{"compound": "Hf2S", "space_group": "P63/mmc", "method": "r2SCAN+rVV10", "atomic volume [Å³ per atom]": 19}
{"compound": "monoclinic Ti5N2", "space_group": "#15", "system": "(112) slab", "method": "DFT-r2SCAN", "γ_surf [J m-2]": 2.3}
{"compound": "orthorhombic Ti2Pt3", "space_group": "#63", "method": "DFT-r2SCAN", "compression modulus [GPa]": 204}
{"compound": "orthorhombic Co2Ga", "space_group": "#62", "method": "DFT-r2SCAN", "largest atomic magnetic moment [Bohr magnetons]": 1.61, "μ_0M_s [T]": 0.99, "absolute spin polarisation at the Fermi level [%]": 2, "energetic preference for ferromagnetism over the lowest-lying alternative ordering [meV per magnetic atom]": 53}
{"compound": "tetragonal TiSnO4", "space_group": "#113", "method": "G0W0 from r2SCAN, before the exciton", "calculated Eg (G0W0, no excitonic correction) [eV]": 3.73}
{"compound": "cubic Ce3Te4", "space_group": "#220", "method": "DFT-r2SCAN", "enthalpy of formation [eV per atom]": -1.8, "experiment": "formation enthalpy = -1140 kJ/mol (calorimetry)"}
{"compound": "triclinic HoY3Fe4Ge8O28", "space_group": "#1", "system": "Si_i defect", "method": "r2SCAN+U", "remark": "4f moments left out", "lattice volume expansion due to a single silicon interstitial [Å^3]": 43.0, "change in total magnetization of the cell upon insertion of one Si atom [Bohr magnetons]": 2}
{"compound": "CdIn4Sb4S", "space_group": "R3m", "system": "neutral S vacancy, S-rich", "method": "r2SCAN+rVV10", "energy of formation [eV]": 2.3}
{"compound": "trigonal MgCdSeS", "space_group": "#156", "method": "DFT-HSE06", "calculated Eg (direct) [eV]": 2.39, "calculated energy gap including spin-orbit interaction [eV]": 2.26, "ρ_calc [g/cm³]": 3.98, "energy relative to competing phases [meV atom⁻¹]": 49}
{"compound": "Cd2ZnTe2Se", "space_group": "Cmc21", "method": "G0W0 from r2SCAN (with r2SCAN's spin-orbit coupling added)", "calculated G0W0+SOC direct–fundamental gap difference [eV]": 0.00}
{"compound": "orthorhombic Mg2CdTeSe2", "space_group": "#36", "method": "HSEsol", "calculated bandgap [eV]": 2.7}
{"compound": "AgPS", "space_group": "Pnma", "system": "(100) surface", "method": "r2SCAN+rVV10", "γ_surf [J m-2]": 0.4}
{"compound": "florenskyite (TiFeP)", "method": "DFT-r2SCAN", "atomic volume [Å³ per atom]": 13}
{"compound": "monoclinic Cu2CdSiTe2S2", "space_group": "#5", "method": "DFT-r2SCAN", "atomic volume [Å³ per atom]": 23}
{"compound": "orthorhombic MnRh6Zn5", "space_group": "#65", "method": "DFT-r2SCAN", "enthalpy of formation [eV per atom]": -0.4}
{"compound": "Hf3GeC2", "space_group": "P63/mmc", "system": "face: (0 0 1)", "method": "DFT-r2SCAN", "minimum surface energy among terminations of the (001) plane [J m-2]": 1.82, "work function Φ of the (001) surface (lowest-energy termination) [eV]": 5.11}